| compound | space group | case | functional | remark | result |
|---|---|---|---|---|---|
| Co5BSi2 | I4/mcm | - | SevenNet-l3i5 (machine-learned potential) | without LO-TO splitting | highest zone-center phonon 530 cm-1 |
| TiTaMo2 | Cmcm | - | SevenNet-0 (machine-learned potential) | - | volume 16.5 Å³/atom |
| Fr2GeP2 | Ibam | Ge_i⁰, pure-element reservoirs, 30-atom supercell | PBEsol | - | formation energy 1.42 eV |
| tantalum(IV) selenide (TaSe2) | Cm | - | N12 | - | density of states within about 0.4 eV of the Fermi level 0.650 states/eV per atom |